We ran r2SCAN+U on Ca2VWO6 in C2/m and found that its average electron effective mass is 1.20 m0. We ran r²SCAN on Eu2ScNbO7 in Imma, orthorhombic and found that its average electron effective mass is 22.00 m0. We ran r2SCAN+rVV10 on C12H11CuIN3O in P-1, triclinic and found that its average electron effective mass is 6.40 m0. When Li2PbNpO6 in R3, rhombohedral is calculated with r²SCAN, the average electron effective mass is 1.40 m0. We ran r²SCAN on LuZnPO in R-3m, rhombohedral and found that its average electron effective mass is 0.36 m0. We ran r²SCAN on Li3Bi2PuSe6 in C2/m, monoclinic and found that its average electron effective mass is 13.00 m0. When EuIn2Se2S2 in Cccm, orthorhombic is calculated with r2SCAN+rVV10, the average electron effective mass is 0.38 m0. When CsCeCdS3 in Cmcm, orthorhombic is calculated with r2SCAN+rVV10, the average electron effective mass is 21.00 m0. We ran r²SCAN on AgWO4 in P2/c and found that its average electron effective mass is 2.80 m0. When C14H10ClN3Pd in C2/c, monoclinic is calculated with r2SCAN+rVV10, the average electron effective mass is 6.00 m0. We ran r2SCAN+rVV10 on C13H22N2O in P-1, triclinic and found that its average electron effective mass is 13.00 m0. We ran r2SCAN+rVV10 on K4Na2BiSb in P-6m2, hexagonal and found that its average electron effective mass is 0.14 m0.